Relaxed structures from a DFT study of Mo on Al's site near the interface of amorphous Al2O3 on monolayer MoS2

They can include metastable forms and reference structures, such as a clean host or a free molecule. Learned potentials proposed many of the starting structures, and made any amorphous part.

A periodic cell (Al59H8Mo17O94S32, charge +2, net moment 1 μB), relaxed in HSE06+D3(BJ):
210
Lattice="12.6898 0 0 0 10.9897 0 0 0 19.6064" pbc="T T T"
S 3.426 1.834 1.543
S 6.594 1.834 1.538
S 5.004 4.577 1.54
S 8.174 4.578 1.541
S 11.35 4.581 1.545
S 0.244 7.331 1.533
S 3.427 7.318 1.537
S 6.589 7.324 1.544
S 9.755 7.336 1.545
S 5.016 10.068 1.538
S 8.176 10.074 1.548
S 0.212 1.843 1.619
S 9.761 1.832 1.559
S 1.821 4.579 1.555
S 1.848 10.07 1.571
S 11.322 10.082 1.564
Mo 1.841 0.927 3.087
Mo 5.01 0.914 3.073
Mo 8.168 0.915 3.085
Mo 11.334 0.91 3.115
Mo 0.237 3.685 3.112
Mo 3.421 3.664 3.082
Mo 6.588 3.663 3.081
Mo 9.762 3.674 3.086
Mo 1.835 6.419 3.076
Mo 5.004 6.404 3.083
Mo 8.172 6.408 3.077
Mo 11.35 6.416 3.072
Mo 3.437 9.143 3.078
Mo 0.228 9.155 3.079
Mo 6.595 9.155 3.084
Mo 9.755 9.164 3.097
S 0.25 1.84 4.639
S 3.436 1.829 4.606
S 6.584 1.831 4.619
S 9.743 1.844 4.627
S 1.84 4.596 4.627
S 5.003 4.574 4.624
S 8.171 4.58 4.621
S 11.337 4.61 4.619
S 0.246 7.327 4.613
S 3.421 7.321 4.621
S 6.589 7.322 4.622
S 9.763 7.323 4.611
S 1.831 10.06 4.579
S 5.01 10.075 4.617
S 8.168 10.076 4.632
S 11.346 10.066 4.636
H 2.203 10.604 6.55
H 8.658 6.869 6.734
H 9.338 1.941 7.092
H 3.459 2.386 7.344
O 2.497 2.676 7.413
O 11.537 3.563 7.387
O 2.468 10.863 7.447
O 8.737 6.853 7.697
O 10.724 9.187 7.703
O 4.928 2.023 7.805
O 11.804 6.635 7.777
O 12.549 0.658 7.863
O 9.687 1.677 7.948
O 0.925 8.883 7.965
O 6.814 4.496 8.13
Al 1.56 1.304 8.164
Al 11.508 2.09 8.25
Al 12.107 4.942 8.189
O 1.196 5.354 8.21
Al 10.38 7.609 8.245
Al 12.171 9.908 8.247
O 2.953 7.559 8.338
Al 0.859 7.137 8.406
O 4.769 9.918 8.367
Al 5.465 3.526 8.522
O 4.019 4.81 8.514
Al 2.669 9.351 8.475
Al 2.213 3.988 8.631
Al 7.356 6.039 8.585
O 5.881 7.139 8.587
Al 5.335 0.599 8.723
O 0.721 2.764 9.123
O 7.008 0.933 9.21
Al 5.774 8.771 9.236
Al 8.706 1.41 9.41
Mo 4.132 6.492 9.439
O 2.47 1.025 9.672
O 11.6 4.917 9.906
O 11.099 1.987 10.019
O 10.205 7.371 9.965
O 12.168 9.96 10.044
O 0.341 7.321 10.114
O 9.546 0.072 10.204
O 5.396 2.98 10.259
O 2.695 3.672 10.329
O 7.872 6.183 10.26
O 7.047 9.304 10.291
O 2.373 9.505 10.31
O 5.002 0.321 10.596
O 4.763 8.349 10.639
Al 1.593 2.248 10.677
O 8.136 2.528 10.678
O 2.985 6.611 10.74
Al 11.715 3.437 10.816
Al 11.364 0.332 10.859
O 5.268 5.471 10.87
Al 11.537 6.516 10.865
Al 3.228 0.113 10.961
Al 6.437 1.689 10.998
Al 0.553 8.867 10.99
Al 4.232 4.018 11.072
Al 8.4 10.13 11.089
Al 8.962 7.21 11.332
O 0.353 0.912 11.423
Al 6.848 5.651 11.57
Al 3.268 8.224 11.694
Al 5.806 9.866 11.654
O 0.514 3.258 11.828
O 7.193 0.172 11.984
O 9.188 8.867 11.965
Al 8.785 3.182 12.145
O 10.501 3.601 12.101
O 2.76 1.549 12.165
O 10.152 6.243 12.158
O 12.446 5.652 12.313
O 11.924 8.251 12.252
O 1.632 8.3 12.401
O 3.837 9.988 12.351
O 10.779 10.827 12.531
O 7.426 4.291 12.604
O 7.625 6.782 12.681
O 5.979 2.159 12.766
O 3.788 4.232 12.762
Al 0.854 1.545 12.99
Al 0.482 7.128 13.116
O 4.086 7.263 13.14
Al 10.605 9.105 13.113
O 8.897 1.794 13.196
Al 0.848 4.381 13.17
Al 10.861 5.004 13.165
O 6.26 9.058 13.154
Al 10.384 1.05 13.72
Al 7.241 1.157 13.709
Al 3.418 2.597 13.682
O 1.737 5.823 13.678
O 1.391 0.01 13.81
Al 3.477 5.734 13.761
Al 3.096 10.659 13.804
O 1.642 2.931 14.025
Al 6.163 3.554 14.003
O 12.036 1.626 14.081
Al 7.969 5.736 14.062
Al 4.974 8.416 14.122
O 9.47 4.724 14.273
O 12.142 4.341 14.4
O 9.46 8.558 14.529
O 3.76 1.051 14.595
O 12.241 7.046 14.667
O 4.576 3.35 14.841
O 6.472 5.156 14.785
Al 7.553 9.087 14.797
O 11.694 9.685 14.845
O 7.025 10.821 14.844
O 3.651 9.387 14.892
O 7.184 2.496 14.956
Al 0.285 10.842 15.133
O 9.794 0.408 15.209
Al 12.44 2.769 15.5
O 3.674 5.754 15.53
O 6.066 8.214 15.464
O 8.313 6.513 15.704
Al 12.548 5.574 15.831
Al 9.905 7.167 15.885
Al 9.738 4.307 16.014
Al 12.548 8.266 15.963
Al 10.08 9.788 16.048
O 1.149 9.491 16.109
O 10.697 2.804 16.233
O 0.483 1.232 16.257
Al 4.105 1.342 16.316
Al 4.244 4.223 16.406
O 10.818 5.67 16.376
Al 2.876 9.45 16.47
O 8.307 9.558 16.476
O 0.547 4.046 16.573
Al 6.963 5.402 16.619
O 0.973 6.827 16.633
Al 9.809 1.342 16.714
Al 6.989 2.663 16.726
Al 7.086 10.931 16.698
O 3.202 2.766 16.821
O 10.92 8.3 16.758
O 5.744 1.228 16.866
O 8.249 4.101 16.875
Al 2.712 6.505 16.871
O 5.825 3.996 17.098
Al 5.554 8.021 17.145
O 3.007 0.098 17.156
O 3.638 8.025 17.201
O 8.157 1.348 17.262
O 10.636 10.956 17.443
Al 1.922 3.676 17.601
Al 1.409 0.76 17.684
O 6.226 6.578 17.653
O 5.949 9.702 17.686
O 2.957 5.053 17.799
H 11.408 10.815 18.03
H 5.503 10.101 18.439
O 0.344 10.716 18.549
O 1.453 2.305 18.618
H 0.595 10.173 19.294
H 0.853 2.294 19.389

A periodic cell (Al59H8Mo17O94S32, charge +2, net moment 1 μB), relaxed in HSE06+D3(BJ):
210
Lattice="12.6898 0 0 0 10.9897 0 0 0 19.6064" pbc="T T T"
S 3.519 1.708 1.512
S 6.687 1.705 1.508
S 9.854 1.707 1.525
S 1.917 4.46 1.528
S 5.099 4.452 1.506
S 8.271 4.454 1.512
S 11.443 4.457 1.516
S 0.338 7.204 1.506
S 3.52 7.195 1.511
S 6.685 7.2 1.516
S 9.848 7.21 1.516
S 1.941 9.941 1.538
S 5.106 9.942 1.515
S 8.269 9.945 1.518
S 11.414 9.95 1.533
S 0.312 1.723 1.576
Mo 5.103 0.789 3.047
Mo 6.683 3.536 3.048
Mo 11.442 6.291 3.045
Mo 1.931 0.802 3.054
Mo 8.264 0.788 3.053
Mo 11.429 0.786 3.075
Mo 3.514 3.539 3.05
Mo 9.857 3.547 3.058
Mo 0.332 3.558 3.081
Mo 1.928 6.294 3.051
Mo 5.101 6.278 3.051
Mo 8.267 6.283 3.051
Mo 0.322 9.029 3.05
Mo 3.53 9.019 3.055
Mo 6.688 9.031 3.059
Mo 9.847 9.036 3.069
S 0.338 1.711 4.603
S 3.525 1.704 4.573
S 6.68 1.706 4.589
S 9.841 1.714 4.593
S 5.1 4.447 4.587
S 1.934 4.47 4.595
S 8.265 4.452 4.592
S 11.433 4.484 4.587
S 0.337 7.202 4.587
S 3.518 7.191 4.593
S 6.683 7.196 4.593
S 9.854 7.198 4.588
S 1.921 9.938 4.551
S 11.439 9.944 4.604
S 5.103 9.951 4.593
S 8.263 9.952 4.603
H 2.09 10.502 6.549
H 8.543 6.713 6.741
H 9.188 1.701 7.038
H 3.167 2.287 7.104
O 2.226 2.527 7.26
O 11.405 3.442 7.327
O 2.337 10.777 7.446
O 11.59 6.496 7.722
O 8.662 6.716 7.701
O 10.704 9.074 7.711
O 12.432 0.562 7.847
O 4.809 1.934 7.766
O 9.553 1.569 7.916
O 3.739 4.532 7.875
O 0.922 8.731 7.977
Al 11.96 4.807 8.146
O 1.044 5.325 8.101
Al 1.42 1.2 8.169
Al 11.352 1.974 8.196
O 6.131 4.941 8.179
O 3.277 7.642 8.153
Al 0.528 7.042 8.333
Al 10.247 7.531 8.254
Al 12.143 9.807 8.253
Mo 4.351 6.204 8.422
O 5.962 7.402 8.361
Al 5.165 3.455 8.464
Al 2.033 3.897 8.459
Al 2.711 9.334 8.494
O 4.641 9.94 8.459
Al 7.247 6.195 8.676
Al 5.259 0.593 8.759
O 0.606 2.734 9.097
O 6.909 1.062 9.204
Al 8.641 1.39 9.444
Al 5.654 8.808 9.361
O 2.369 0.994 9.653
O 11.535 4.81 9.877
O 10.986 1.93 9.961
O 10.077 7.238 9.957
O 0.195 7.251 10.049
O 12.137 9.905 10.035
O 2.693 3.654 10.085
O 4.014 5.915 10.132
O 9.475 0.038 10.2
O 5.301 3.259 10.221
O 7.017 9.386 10.278
O 2.366 9.47 10.302
O 7.592 6.226 10.375
O 4.93 0.455 10.605
Al 1.602 2.308 10.635
O 8.112 2.587 10.656
Al 11.303 0.288 10.845
Al 11.727 3.317 10.781
Al 11.475 6.385 10.837
Al 6.329 1.859 10.944
O 4.808 8.522 10.856
Al 3.171 0.166 10.971
Al 0.504 8.774 10.964
Al 4.044 4.324 11.094
Al 8.357 10.136 11.156
O 0.254 0.927 11.386
Al 8.933 7.185 11.416
Al 5.791 9.928 11.7
O 0.522 3.255 11.796
Al 3.315 8.39 11.792
Al 6.797 5.678 11.854
O 7.139 0.227 11.996
O 9.21 8.859 11.954
O 2.679 1.631 12.126
Al 8.83 3.167 12.132
O 10.559 3.521 12.112
O 10.178 6.162 12.133
O 1.647 8.072 12.222
O 5.261 5.02 12.301
O 12.525 5.675 12.267
O 11.953 8.318 12.305
O 3.732 10.126 12.398
O 2.899 4.354 12.548
O 10.699 10.86 12.519
O 5.925 2.296 12.656
O 7.676 4.358 12.685
O 7.719 6.847 12.794
Al 0.78 1.561 12.941
Al 1.037 4.439 13.086
O 8.837 1.832 13.247
Al 10.942 4.943 13.165
Al 0.447 7.13 13.166
O 3.978 7.338 13.181
O 6.216 9.109 13.208
Al 10.613 9.156 13.155
Al 3.239 2.735 13.627
Al 10.338 1.081 13.726
Al 7.119 1.285 13.686
O 1.415 0.066 13.808
Al 6.072 3.833 13.761
Al 3.49 5.69 13.81
Al 3.136 10.83 13.881
O 1.636 5.909 14.008
O 12.011 1.589 14.076
O 1.501 2.873 14.103
Al 8.116 5.752 14.137
Al 4.95 8.416 14.189
O 12.207 4.366 14.343
O 9.619 4.787 14.348
O 4.321 3.921 14.478
O 9.459 8.661 14.543
O 3.814 1.282 14.584
O 12.107 7.115 14.685
O 6.56 5.283 14.795
Al 7.531 9.179 14.811
O 11.726 9.721 14.823
O 6.997 10.931 14.836
O 6.887 2.643 14.858
O 3.696 9.535 14.939
Al 0.26 10.933 15.105
O 9.82 0.435 15.229
Al 12.551 2.833 15.406
O 6.076 8.275 15.505
O 3.776 6.055 15.577
Al 12.676 5.626 15.732
O 8.455 6.566 15.754
Al 10.086 7.159 15.84
Al 12.56 8.354 15.975
Al 9.851 4.364 16.085
O 1.155 9.602 16.142
Al 10.034 9.821 16.076
O 10.774 2.842 16.235
O 0.486 1.292 16.253
Al 4.275 4.454 16.323
Al 4.117 1.428 16.351
O 10.966 5.688 16.443
O 0.636 4.109 16.515
Al 2.885 9.553 16.499
O 8.266 9.655 16.485
Al 6.98 2.779 16.624
Al 7.031 5.51 16.599
O 0.993 6.957 16.602
Al 7.082 0.047 16.685
Al 9.846 1.41 16.7
O 3.307 2.94 16.686
O 8.283 4.152 16.828
O 10.938 8.378 16.776
O 5.745 1.324 16.896
Al 2.724 6.659 16.888
O 5.826 4.112 17.002
O 3.01 0.218 17.157
O 8.163 1.469 17.157
Al 5.585 8.104 17.189
O 3.649 8.168 17.286
O 10.593 0.015 17.487
Al 2.001 3.764 17.529
Al 1.384 0.817 17.671
O 6.292 6.663 17.678
O 5.958 9.802 17.707
O 2.976 5.173 17.767
H 11.365 10.868 18.065
H 5.472 10.216 18.424
O 1.568 2.382 18.562
O 0.354 10.821 18.619
H 0.643 10.158 19.241
H 1.001 2.405 19.351

A periodic cell (Al59H8Mo17O94S32, charge +1, net moment 2 μB), relaxed in HSE06+D3(BJ):
210
Lattice="12.6898 0 0 0 10.9897 0 0 0 19.6064" pbc="T T T"
S 3.766 1.703 1.596
S 6.934 1.7 1.599
S 10.104 1.699 1.607
S 2.171 4.45 1.61
S 5.35 4.443 1.597
S 8.52 4.443 1.597
S 11.695 4.449 1.595
S 0.59 7.199 1.588
S 3.773 7.183 1.589
S 6.934 7.189 1.599
S 10.096 7.201 1.594
S 2.183 9.939 1.609
S 5.357 9.941 1.588
S 8.518 9.941 1.597
S 11.663 9.939 1.618
S 0.564 1.712 1.66
Mo 2.182 0.793 3.136
Mo 5.347 0.78 3.133
Mo 8.515 0.78 3.138
Mo 3.765 3.531 3.139
Mo 6.934 3.531 3.14
Mo 10.11 3.539 3.139
Mo 2.179 6.287 3.131
Mo 5.349 6.269 3.137
Mo 8.521 6.273 3.133
Mo 11.692 6.286 3.121
Mo 0.574 9.022 3.133
Mo 3.781 9.013 3.124
Mo 6.937 9.027 3.133
Mo 10.094 9.025 3.147
Mo 11.678 0.775 3.155
Mo 0.584 3.552 3.16
S 2.182 9.925 4.631
S 0.585 1.702 4.682
S 3.768 1.696 4.669
S 6.93 1.697 4.678
S 10.099 1.706 4.672
S 5.348 4.442 4.679
S 8.522 4.445 4.679
S 2.183 4.466 4.678
S 11.688 4.481 4.664
S 0.586 7.193 4.668
S 3.768 7.192 4.673
S 6.936 7.193 4.67
S 10.107 7.19 4.668
S 5.35 9.938 4.668
S 8.511 9.941 4.684
S 11.684 9.931 4.685
H 2.151 10.722 6.581
H 8.262 6.924 6.789
H 8.703 1.612 7.039
O 11.294 3.442 7.287
H 3.147 2.32 7.4
O 2.185 2.638 7.399
O 2.129 10.857 7.54
O 11.495 6.434 7.736
O 8.498 6.8 7.716
O 12.168 0.619 7.849
O 9.239 1.54 7.828
O 0.354 8.822 7.818
O 10.294 9.085 7.752
O 4.686 2.176 7.881
Al 10.993 1.966 8.05
O 6.659 4.578 8.04
O 5.29 10.181 7.966
O 3.848 4.934 8.066
O 0.962 5.297 8.055
Al 1.151 1.371 8.245
Al 11.928 4.727 8.204
Al 10.122 7.457 8.238
O 2.419 7.622 8.155
Al 0.472 7.048 8.252
Al 11.698 9.886 8.274
Al 5.214 3.745 8.421
Al 2.249 4.16 8.373
O 5.79 7.259 8.448
Al 1.927 9.33 8.427
Al 5.313 0.759 8.679
Al 7.155 6.061 8.663
Mo 3.945 6.795 8.953
Al 5.671 8.953 9.074
O 0.389 2.756 9.262
O 6.835 1.368 9.357
Al 8.643 1.551 9.545
O 2.172 1.129 9.663
O 10.591 1.944 9.805
O 11.491 4.684 9.922
O 10.004 7.112 9.942
O 0.074 7.258 9.992
O 2.682 3.833 10.059
O 4.256 8.513 10.125
O 1.837 9.665 10.149
O 11.837 9.914 10.065
O 9.24 0.036 10.256
O 5.297 3.624 10.254
O 6.776 9.411 10.314
O 4.697 0.373 10.405
O 7.471 6.227 10.406
Al 1.67 2.53 10.61
O 8.143 2.779 10.748
Al 11.771 3.036 10.713
O 3.593 6.251 10.695
Al 2.946 0.076 10.799
Al 11.429 6.258 10.773
Al 10.976 0.263 10.859
Al 6.383 2.297 10.883
Al 0.353 8.78 10.927
Al 3.962 4.506 11.148
Al 8.151 10.078 11.189
O 12.381 1.203 11.416
Al 8.876 7.096 11.377
Al 5.596 10.216 11.554
Al 3.341 8.034 11.667
O 0.573 3.295 11.824
Al 6.742 5.687 11.913
O 9.1 8.789 11.879
O 7.056 0.253 12.022
O 2.536 1.587 12.079
O 10.626 3.444 12.127
O 10.147 6.117 12.138
O 1.621 8.008 12.089
Al 8.893 3.223 12.246
O 3.563 10.008 12.163
O 12.51 5.685 12.276
O 5.199 5.088 12.444
O 11.936 8.364 12.361
O 5.885 2.338 12.604
O 2.888 4.282 12.601
O 10.519 10.781 12.582
O 7.634 4.36 12.734
O 7.698 6.838 12.842
O 5.893 9.107 12.829
Al 0.662 1.598 12.864
Al 1.03 4.444 13.114
Al 10.978 4.895 13.127
Al 0.449 7.14 13.136
Al 10.473 9.075 13.055
O 3.957 7.285 13.195
O 8.827 1.823 13.279
Al 7.111 1.21 13.626
Al 3.186 2.676 13.607
O 1.307 0.022 13.665
Al 3.041 10.752 13.679
Al 10.308 1.039 13.777
Al 6.053 3.792 13.787
Al 3.543 5.63 13.811
O 1.648 5.905 14.017
O 11.984 1.547 14.129
O 1.464 2.832 14.128
Al 8.125 5.702 14.139
Al 4.953 8.454 14.061
O 9.626 4.702 14.314
O 12.218 4.356 14.354
O 3.754 1.18 14.477
O 4.323 3.808 14.505
O 9.496 8.607 14.536
O 12.125 7.124 14.701
O 6.857 2.546 14.831
O 6.582 5.218 14.84
O 3.69 9.533 14.808
O 7.092 10.784 14.776
Al 7.728 9.069 14.97
O 11.71 9.757 14.998
Al 0.273 10.947 15.075
O 9.805 0.426 15.301
Al 12.595 2.806 15.408
O 6.136 8.26 15.35
O 3.817 5.971 15.569
Al 0.026 5.613 15.717
O 8.503 6.549 15.731
Al 10.155 7.125 15.829
Al 12.591 8.357 15.993
Al 9.887 4.32 16.058
O 1.217 9.576 16.066
Al 10.162 9.829 16.145
Al 4.124 1.358 16.238
O 0.559 1.268 16.255
O 10.809 2.816 16.277
Al 4.297 4.375 16.323
O 10.995 5.644 16.422
Al 2.932 9.522 16.388
O 0.667 4.089 16.518
Al 7.12 0.003 16.639
Al 6.985 2.718 16.596
Al 7.056 5.443 16.599
O 1.028 6.934 16.608
O 8.364 9.616 16.567
O 3.326 2.859 16.67
O 5.752 1.245 16.799
Al 9.862 1.403 16.754
O 8.309 4.097 16.792
O 10.968 8.321 16.827
Al 2.757 6.604 16.851
O 5.85 4.045 17.025
Al 5.598 8.059 17.049
O 3.074 0.154 17.112
O 8.159 1.431 17.174
O 3.699 8.13 17.166
Al 2.031 3.706 17.517
O 10.634 0.03 17.567
O 6.315 6.65 17.6
O 5.978 9.745 17.596
Al 1.465 0.767 17.655
O 3.012 5.117 17.747
H 11.427 10.896 18.119
H 5.433 10.175 18.258
O 1.638 2.327 18.567
O 0.457 10.75 18.605
H 0.746 10.164 19.301
H 1.119 2.328 19.389

A periodic cell (Al59H8Mo17O94S32, net moment 3 μB), relaxed in HSE06+D3(BJ):
210
Lattice="12.6898 0 0 0 10.9897 0 0 0 19.6064" pbc="T T T"
S 3.534 1.663 1.548
S 6.698 1.66 1.543
S 5.11 4.404 1.546
S 8.284 4.406 1.542
S 11.466 4.406 1.544
S 3.537 7.147 1.546
S 0.362 7.151 1.53
S 6.697 7.153 1.548
S 9.865 7.162 1.54
S 5.119 9.897 1.549
S 8.282 9.9 1.545
S 0.337 1.681 1.602
S 9.87 1.662 1.55
S 1.934 4.406 1.571
S 1.962 9.893 1.56
S 11.435 9.903 1.552
Mo 1.947 0.75 3.084
Mo 5.116 0.742 3.085
Mo 8.28 0.742 3.081
Mo 11.45 0.738 3.095
Mo 0.351 3.509 3.118
Mo 3.528 3.49 3.093
Mo 6.698 3.49 3.084
Mo 9.875 3.501 3.084
Mo 1.946 6.243 3.084
Mo 5.116 6.231 3.087
Mo 8.285 6.237 3.078
Mo 11.462 6.244 3.067
Mo 0.342 8.98 3.069
Mo 3.544 8.972 3.088
Mo 6.704 8.985 3.089
Mo 9.867 8.991 3.09
S 0.352 1.658 4.633
S 3.533 1.652 4.615
S 6.699 1.658 4.623
S 9.864 1.666 4.616
S 1.948 4.423 4.638
S 5.116 4.4 4.627
S 8.285 4.407 4.622
S 11.448 4.44 4.616
S 3.533 7.144 4.631
S 0.354 7.158 4.612
S 6.702 7.151 4.623
S 9.878 7.155 4.609
S 1.931 9.884 4.58
S 5.119 9.902 4.628
S 8.284 9.905 4.63
S 11.46 9.895 4.624
H 1.912 10.544 6.612
H 8.575 6.699 6.73
H 9.111 1.718 7.039
H 3.043 2.315 7.128
O 2.102 2.542 7.291
O 11.381 3.51 7.349
O 2.282 10.839 7.452
O 4.791 1.977 7.709
O 11.673 6.592 7.677
O 8.698 6.698 7.685
O 10.555 9.15 7.686
O 12.355 0.617 7.86
O 9.5 1.609 7.907
O 3.644 4.495 7.928
O 0.758 8.876 7.887
Al 11.978 4.913 8.112
O 1.034 5.312 8.067
Al 1.35 1.222 8.241
Al 11.29 2.031 8.195
O 6.129 4.985 8.15
Al 10.294 7.55 8.21
Al 0.845 7.118 8.314
O 2.736 7.559 8.287
Al 12.013 9.848 8.252
Al 5.084 3.536 8.405
Mo 4.35 6.288 8.44
O 6.042 7.554 8.38
Al 2.042 3.946 8.496
Al 2.553 9.341 8.485
O 4.546 9.944 8.469
Al 7.219 6.263 8.635
Al 5.194 0.623 8.704
O 6.87 1.069 9.144
O 0.534 2.758 9.204
Al 8.583 1.383 9.432
Al 5.599 8.858 9.4
O 2.396 1.09 9.664
O 11.566 4.837 9.852
O 10.132 7.252 9.918
O 10.917 1.939 9.954
O 0.255 7.301 10.003
O 12.062 9.903 10.031
O 9.411 0.051 10.221
O 5.24 3.33 10.173
O 2.621 3.738 10.168
O 2.2 9.643 10.248
O 7.657 6.218 10.329
O 3.82 6.13 10.44
O 6.934 9.425 10.352
O 4.906 0.552 10.52
O 8.054 2.593 10.633
Al 1.629 2.347 10.669
Al 11.799 3.302 10.693
Al 11.273 0.294 10.829
Al 11.555 6.408 10.754
Al 3.177 0.125 10.944
Al 6.235 1.92 10.87
O 4.717 8.572 10.895
Al 0.627 8.828 10.901
Al 4.011 4.441 11.077
Al 8.301 10.134 11.182
O 0.216 0.939 11.38
Al 8.988 7.185 11.359
Al 3.487 7.514 11.557
O 0.514 3.246 11.842
Al 6.87 5.636 11.786
Al 5.692 9.968 11.773
O 9.242 8.859 11.911
O 10.582 3.554 12.035
O 7.109 0.216 12.052
Al 8.87 3.144 12.067
O 10.283 6.25 12.113
O 1.826 7.874 12.086
O 2.646 1.664 12.152
O 12.599 5.698 12.241
O 5.359 4.952 12.252
O 12.135 8.443 12.332
O 3.96 10.355 12.426
O 10.699 10.86 12.514
O 5.911 2.303 12.622
O 2.905 4.394 12.623
O 7.745 4.342 12.676
O 7.772 6.816 12.745
Al 0.789 1.556 12.919
Al 1.036 4.439 13.085
Al 10.983 4.958 13.094
Al 0.521 7.162 13.108
Al 10.657 9.15 13.092
O 8.863 1.837 13.215
O 6.255 9.042 13.208
O 4.06 7.127 13.278
Al 7.119 1.278 13.628
Al 3.237 2.723 13.604
Al 10.356 1.081 13.709
Al 6.114 3.835 13.67
O 1.443 0.051 13.791
Al 3.179 10.851 13.858
Al 3.418 5.607 13.989
O 12.036 1.57 14.081
O 1.511 2.874 14.13
Al 8.141 5.738 14.098
O 1.594 5.886 14.124
Al 4.926 8.407 14.14
O 12.215 4.361 14.303
O 9.672 4.822 14.303
O 4.367 3.902 14.463
O 9.511 8.651 14.495
O 12.139 7.159 14.64
O 3.775 1.313 14.651
O 6.902 2.644 14.816
O 6.583 5.269 14.789
Al 7.491 9.169 14.756
O 6.974 10.934 14.809
O 3.669 9.504 14.908
O 11.742 9.756 14.853
Al 0.281 10.963 15.087
O 9.814 0.441 15.205
Al 12.619 2.85 15.377
O 6.033 8.264 15.488
Al 0.083 5.659 15.646
O 8.492 6.576 15.711
Al 10.147 7.156 15.742
O 3.671 5.879 15.79
Al 9.938 4.372 16.024
Al 12.57 8.381 15.958
Al 10.046 9.809 16.017
O 0.521 1.306 16.248
O 10.824 2.838 16.215
Al 4.458 4.349 16.223
O 1.158 9.645 16.186
Al 4.114 1.454 16.398
O 11.036 5.7 16.381
O 8.265 9.643 16.421
O 0.703 4.131 16.469
Al 2.895 9.54 16.483
Al 7.093 0.045 16.64
Al 7.055 2.777 16.576
Al 7.122 5.529 16.575
O 0.998 7.016 16.594
Al 9.88 1.412 16.666
O 10.938 8.371 16.748
O 3.392 3.032 16.8
O 8.367 4.151 16.771
O 5.765 1.337 16.882
O 5.939 4.109 17.035
O 8.192 1.46 17.129
Al 2.667 6.627 17.085
O 3.032 0.214 17.18
Al 5.591 8.094 17.173
O 3.656 8.158 17.3
O 10.597 0.012 17.466
Al 2.005 3.839 17.596
Al 1.387 0.801 17.666
O 6.348 6.67 17.654
O 5.976 9.798 17.687
H 11.37 10.872 18.042
O 2.649 5.306 18.184
H 5.47 10.228 18.379
O 1.563 2.377 18.544
O 0.365 10.857 18.685
H 0.605 10.027 19.087
H 1.036 2.386 19.357
